Within PBEsol, Pt3Cu2 (P-3m1) is found to have an electronic density of states near the Fermi level (within about 0.4 eV) of 0.839 states/eV per atom.
Within SOGGA, an Al substitutional on Sn (AlSn) (6-fold site) in rhombohedral Pt2AuSn4 (R-3m) (on 1 of 16 sublattice sites) is found to have an electronic density of states near the Fermi level (within about 0.4 eV) of 0.344 states/eV per atom.
A Pd substitutional on Ni (PdNi) (4-fold site) in orthorhombic Ca2Ni3GaSi4 (C222) (on 1 of 9 sublattice sites) was studied in PBEsol (remark: doubtful: it relaxed to a cell whose proportions differ from the given one's by over 8%), where its electronic density of states near the Fermi level (within about 0.4 eV) equals 0.382 states/eV per atom.
Within HSE06, Ga substituting for Hg in HgGeSe (P3m1) (16.7% Ga) is found to have an electronic density of states near the Fermi level (within about 0.4 eV) of 0.228 states/eV per atom.
A neutral In-on-Pt antisite defect (InPt) (site 5 of 5) in tetragonal FePt12In3 (P4/mmm) (32-atom host supercell) was studied in r2SCAN, where its electronic density of states near the Fermi level (within about 0.4 eV) equals 0.494 states/eV per atom, its spin polarization ratio near the Fermi energy equals 2.75 %, its total spin moment m_s of the cell equals 10.07 Bohr magnetons and its maximum local spin moment equals 3.640 Bohr magnetons.
A neutral vanadium-on-Rh antisite defect in rhombohedral Hf2V3Rh (R-3m) (24-atom host supercell) was studied in optB88-vdW, where its electronic density of states near the Fermi level (within about 0.4 eV) equals 1.179 states/eV per atom.
Measurements on MnCo2Si (Fm-3m) find an ordered moment of 3.6 μB (L21, for Mn). Heusler MnCo2Si was studied in PBEsol, where its electronic density of states near the Fermi level (within about 0.4 eV) equals 0.379 states/eV per atom, its spin polarization ratio near the Fermi energy equals 64.57 % and its maximum local spin moment equals 2.914 Bohr magnetons.
tetragonal Ti3MoWRh (I4/mmm) was studied in WC, where its electronic density of states near the Fermi level (within about 0.4 eV) equals 1.010 states/eV per atom.
tetragonal Nb5S4 (I4/m) was studied in WC, where its electronic density of states near the Fermi level (within about 0.4 eV) equals 0.514 states/eV per atom.
Zn3AlGa4 (R-3m) was studied in HISS, where its electronic density of states near the Fermi level (within about 0.4 eV) equals 0.270 states/eV per atom.
A Ti substitutional on Ta (TiTa) (site 1 of 2) in 1T'-TaTe2 (on 1 of 9 sublattice sites) was studied in rVV10, where its electronic density of states near the Fermi level (within about 0.4 eV) equals 0.487 states/eV per atom.
Within HSE06, orthorhombic IrNiRhAl4 (Amm2) is found to have an electronic density of states near the Fermi level (within about 0.4 eV) of 0.280 states/eV per atom.
Ta2VN3 (P-6m2) was studied in optPBE-vdW, where its electronic density of states near the Fermi level (within about 0.4 eV) equals 0.131 states/eV per atom.
A Ta substitutional on Zr (TaZr) in trigonal MgZrPd (P31m) (on 1 of 9 sublattice sites) was studied in r2SCAN, where its electronic density of states near the Fermi level (within about 0.4 eV) equals 0.809 states/eV per atom.
NbMo5Pt2 (P-4m2) was studied in OFR2, where its electronic density of states near the Fermi level (within about 0.4 eV) equals 1.062 states/eV per atom.
Within r2SCAN, a Fe substitutional on Ni (FeNi) in tetragonal NiMn2Te4 (I4_1/amd) (on 1 of 4 sublattice sites) (remark: doubtful) is found to have an electronic density of states near the Fermi level (within about 0.4 eV) of 0.485 states/eV per atom, a spin polarization ratio near the Fermi energy of 58.11 %, a total spin moment m_s of the cell of 30.19 Bohr magnetons and a maximum local spin moment of 4.103 Bohr magnetons.
Within PBEsol, Zr2Nb2Ta4SiGe3 (I4mm) is found to have an electronic density of states near the Fermi level (within about 0.4 eV) of 0.462 states/eV per atom and an alloy formation enthalpy from the P4mm parent compounds ZrNbTa2Ge2 and ZrNbTa2Si2 of -3.355 meV atom⁻¹.
Within mBEEF, orthorhombic Cu5Hg2Al (Fmmm) is found to have an electronic density of states near the Fermi level (within about 0.4 eV) of 0.237 states/eV per atom.
Within PBEsol, neutral interstitial C (C_i) in trigonal RhZn15 (P312) (48-atom host supercell) is found to have an electronic density of states near the Fermi level (within about 0.4 eV) of 0.244 states/eV per atom.
A neutral vacant La site (VLa) (site 2 of 5) in tetragonal La14YAl (P4/mmm) (32-atom host supercell) was studied in r2SCAN+rVV10, where its electronic density of states near the Fermi level (within about 0.4 eV) equals 1.476 states/eV per atom.
A Pd substitutional on Au (PdAu) in tetragonal AuCu2Zn (I4/mmm) (on 1 of 8 sublattice sites) was studied in PBEsol, where its electronic density of states near the Fermi level (within about 0.4 eV) equals 0.295 states/eV per atom.
A N substitutional on O (NO) (site 1 of 3) in monoclinic Mn3TeO8 (C2/m) (4.17% N-doped) was studied in rVV10 (remark: not the ground state; doubtful: this method may have relaxed the cell to another structure than the given one), where its electronic density of states near the Fermi level (within about 0.4 eV) equals 0.385 states/eV per atom, its spin polarization ratio near the Fermi energy equals -13.38 %, its total spin moment m_s of the cell equals 25.85 Bohr magnetons and its maximum local spin moment equals 2.678 Bohr magnetons.
Within PBEsol, a Cd substitutional on As (CdAs) in tetragonal Cu3AsS4 (I-42m) (on 1 of 4 sublattice sites) is found to have an electronic density of states near the Fermi level (within about 0.4 eV) of 0.444 states/eV per atom.
Within HLE17, rhombohedral Zr3O (R-3c) is found to have an electronic density of states near the Fermi level (within about 0.4 eV) of 0.708 states/eV per atom.
A neutral Ge vacancy in LaPdZnGe2 (I-4m2) (25-atom cell) was studied in HSE06, where its electronic density of states near the Fermi level (within about 0.4 eV) equals 0.299 states/eV per atom.
Within r2SCAN, a neutral Al-on-Co antisite in CoAl3 (P42/mnm) (32-atom cell) is found to have an electronic density of states near the Fermi level (within about 0.4 eV) of 0.351 states/eV per atom.
trigonal TaSn3S7Se (P3m1) was studied in r2SCAN+D3(BJ), where its electronic density of states near the Fermi level (within about 0.4 eV) equals 0.189 states/eV per atom.
Within rMS-RPBEl, neutral interstitial N (N_i) in rhombohedral CaYTeSe (R3m) (28-atom host supercell) is found to have an electronic density of states near the Fermi level (within about 0.4 eV) of 0.294 states/eV per atom.
A Ta substitutional on Sc (TaSc) in trigonal YScPd (P31m) (on 1 of 9 sublattice sites) was studied in r2SCAN, where its electronic density of states near the Fermi level (within about 0.4 eV) equals 0.946 states/eV per atom.
monoclinic AcMnOTe2 (C2/m) was studied in PBEsol (remark: not the ground state), where its electronic density of states near the Fermi level (within about 0.4 eV) equals 0.352 states/eV per atom, its spin polarization ratio near the Fermi energy equals 33.43 % and its maximum local spin moment equals 3.694 Bohr magnetons.
Within PBEsol, a Fe substitutional on Al (FeAl) (4-fold site) in monoclinic Hf2Zr2Al2C5 (Cm) (on 1 of 6 sublattice sites) is found to have an electronic density of states near the Fermi level (within about 0.4 eV) of 0.360 states/eV per atom.
Within HSE06, a Fe substitutional on Mn (FeMn) in hexagonal Mn3Co (P6_3/mmc) (on 1 of 18 sublattice sites) is found to have an electronic density of states near the Fermi level (within about 0.4 eV) of 0.670 states/eV per atom.